According to r2SCAN+D4+SOC, Cs2NaNF6 (Fm-3m) (at 6 GPa) has a mean electron mass of 1.56 m_e.

According to r2SCAN meta-GGA, Ga4Al2P3As3 (Pm, No. 6) (remark: doubtful) has a mean electron mass of 0.20 m_e.

At the PBEsol+D3 level, C16H14IN3S2 (P1, No. 1) (6 GPa) shows a mean electron mass of 2.06 m_e.

According to r2SCAN+D3(BJ), demicheleite-(I) (BiSI) (Pnma) has a mean electron mass of 0.36 m_e.

According to r2SCAN+D3(BJ), C7H8N4S (P2_1, No. 4) (2 GPa) has a mean electron mass of 5.52 m_e.

According to DFT (PBEsol), Pb4ZnS5 (R-3m, No. 166) (lattice fixed to that of Pb4CdS5) (remark: doubtful: the gap is so narrow that the bands may be inverted) has a mean electron mass of 0.24 m_e.

According to HISS, CH7N7O4 (Pc, No. 7) (-1% (001) biaxial strain) (remark: doubtful) has a mean electron mass of 5.64 m_e.

At the LAK level, LuBiC3N6 (R3, No. 146) (-2% (0001) biaxial strain) shows a mean electron mass of 1.27 m_e.

According to DFT (PBEsol), Ta3N5 (Cmcm) (-3% uniaxial strain along [001]) has a mean electron mass of 0.41 m_e.

According to r2SCAN meta-GGA, La2YScO6 (P-6m2, No. 187) has a mean electron mass of 0.56 m_e.

According to HSE06+D3(BJ), C3H6S (P2_1/c, No. 14) (3 GPa) has a mean electron mass of 2.33 m_e.

At the r2SCAN meta-GGA level, BaSr2MgTe4 (P2/m, No. 10) (remark: doubtful) shows a mean electron mass of 0.21 m_e.

According to DFT-LDA, C10H4F2O2S (Pnma, No. 62) (1.5 GPa) has a mean electron mass of 2.24 m_e.

According to r2SCAN+D4, C4H12Si (Pnma, No. 62) (2 GPa) has a mean electron mass of 0.57 m_e.

According to HSE06 hybrid DFT, CsYbO2 (R-3m, No. 166) has a mean electron mass of 0.43 m_e.

At the r2SCAN meta-GGA level, Pb7S2Se2Te3 (R-3m, No. 166) (remark: doubtful) shows a mean electron mass of 0.16 m_e.